Compound; Space group; System; Method; Remark; Formation energy [eV per atom]; experimental value
P₂Te₂S; -; isolated sheet; PET-OMat-S (machine-learned potential); -; 0.14; -
Ge₃S₂Se; P-3m1; -; GGA-PBEsol; -; -0.27; -
Mg3Sn2O5; Immm; -; GGA-PBE; -; -1.98; -
Pb₂CGe; P3m1; -; PET-MAD-S 1.6 (machine-learned potential); -; 0.98; -
Pb₂SeTe; C2/m; chemically ordered, C2/m; GGA-PBE; doubtful: it includes the strain energy of another functional's geometry; -0.45; -
cubic PbZrO3; Pm-3m; -; GGA-PBE; -; -2.44; -
Al₄N₃As; P3m1; -; vdW-DF-cx; doubtful: it includes the strain energy of another functional's geometry; -0.81; -
MoHfZrSi₆; P2; -; MACE-MPA-0 (machine-learned potential); -; -0.44; -
Sc₄N₃F₃; C2; -; GGA-PBE; doubtful: it includes the strain energy of another functional's geometry; -2.45; -
SnPbPSb; R3m; -; LDA; -; 0.25; -
Ta₂O₅; Pmmn; -; LDA; doubtful; -3.32; Ta2O5 (phase not stated): formation enthalpy = -486 kcal/mol, or -3.011 eV/atom (298 K)
Ni₃Co₃FePt; P4mm; -; GGA-PBE; -; -0.04; -
Ca2TiSnO6; P4mm; -; revPBE; doubtful: it includes the strain energy of another functional's geometry; -2.40; -
VSnS3Se; P3m1; -; PBE+D3(BJ); -; -0.59; -
GeZnSSe; Amm2; -; LDA; -; -0.26; -
AlGaNSb; Pmm2; -; BLYP; doubtful: it includes the strain energy of another functional's geometry; -0.18; -
ZnAg₂Li₄Si; R3m; -; MACE-MPA-0 (machine-learned potential); -; -0.24; -
SrAl2TiO6; R32; -; GGA-PBEsol; -; -2.91; -
Sn₅GaMn₆Zr; P-6m2; -; GGA-PBE; -; -0.12; -
YGe₂SbTe₅; P3m1; P3m1 atomic arrangement with 10% mixed pairs; SevenNet-0 (machine-learned potential); doubtful: it includes the strain energy of another functional's geometry; -0.46; -
BeLu2P2S; P-6m2; -; r²SCAN; -; -1.19; -
Sn₂NiPtHf₂; R3m; -; GGA-PBE; -; -0.79; -
NiPd₂P; I-4; -; GGA-PBE; -; -0.41; -
GaAl₂In₂N₅; C2; -; PET-OMat-S (machine-learned potential); -; -0.64; -